Calculated properties

compound & symmetry & functional & bulk elastic modulus [GPa] & observed \\
\hline
inverse spinel Fe₂NiO₄ & #91 & r²SCAN+rVV10 & 203 & Fe2NiO4 (Fd-3m): bulk modulus = 198.2 GPa \\
HfTi4N4 & C2/m & r²SCAN+rVV10 & 239 & - \\